First-principles data

compound; symmetry; system; functional; result
weberite-type TaSm₃O₇; No. 20; -; r²SCAN; "Frohlich constant for electrons 3.31; electron polaron binding energy 241 meV; αh 3.98; hole polaron stabilization energy 294 meV; m_pol (holes) 6.1 m_e; mean longitudinal optical phonon energy 70 meV"
Ba2MgMoO6; Fm-3m; electrons; r2SCAN + spin-orbit coupling; "Seebeck coefficient at 600 K and a carrier concentration of 1e+18 cm⁻³ -718 uV/K; Seebeck coefficient at 600 K and a carrier concentration of 1e+19 cm⁻³ -520 uV/K; Seebeck coefficient at 600 K and a carrier concentration of 1e+20 cm⁻³ -323 uV/K; Seebeck coefficient at 600 K and a carrier concentration of 1e+21 cm⁻³ -143 uV/K"
SrScS2F; P4/mmm; -; r²SCAN; maximum polar-mode LO frequency ωLO 555 1/cm
monoclinic La₂CaSe₄; No. 10; temp. 300 K; r2SCAN+rVV10; "κ-weighted median phonon group velocity for transport along the most conductive direction 1.4 km s⁻¹; median lifetime of the phonons responsible for heat conduction along the easiest heat-flow direction 12 ps"